Computed values

| Compound | Space group | Theory | Result |
|---|---|---|---|
| Y2ZnGe (yttrium zinc germanide) | P21/m, no. 11 | r²SCAN | elastic stiffness C46 7.3 GPa |
| Li3PO4 | Pnma, no. 62 | r²SCAN | elastic stiffness C11 134 GPa; elastic stiffness C12 65.2 GPa; elastic stiffness C13 39.1 GPa; elastic stiffness C22 131 GPa; elastic stiffness C23 47.8 GPa; elastic stiffness C33 124 GPa |
| intermetallic Y5NbRu6 | Immm, no. 71 | r²SCAN | elastic stiffness C44 47.1 GPa; elastic stiffness C55 83.0 GPa; elastic stiffness C66 45.2 GPa |
| Ba2NiZrS5 | Cmc21 | r²SCAN+rVV10 | elastic stiffness C11 121 GPa; elastic stiffness C12 29.8 GPa; elastic stiffness C13 36.4 GPa; elastic stiffness C22 64.7 GPa; elastic stiffness C23 37.2 GPa; elastic stiffness C33 66.9 GPa |
| Mn2(CO3)3 | P1, no. 1 | r²SCAN+U | elastic stiffness C24 -10.2 GPa; elastic stiffness C25 -11.2 GPa; elastic stiffness C26 -6.0 GPa; elastic stiffness C34 -6.6 GPa; elastic stiffness C35 -0.1 GPa; elastic stiffness C36 -8.3 GPa |
| La2RhGe2 (lanthanum rhodium germanide) | C2/m, no. 12 | r²SCAN | elastic stiffness C46 -4.2 GPa |
| La3Y4S8 | C2/m | r²SCAN | elastic stiffness C44 28.9 GPa; elastic stiffness C55 30.1 GPa; elastic stiffness C66 30.8 GPa; elastic stiffness C15 -0.8 GPa; elastic stiffness C25 0.3 GPa; elastic stiffness C35 0.3 GPa |
| RbK2Mn2F7 (rubidium potassium manganese fluoride) | I4/mmm, no. 139 | r²SCAN+U | elastic stiffness C11 103 GPa; elastic stiffness C12 29.5 GPa; elastic stiffness C13 34.2 GPa; elastic stiffness C33 96.7 GPa; elastic stiffness C44 20.0 GPa; elastic stiffness C66 22.2 GPa |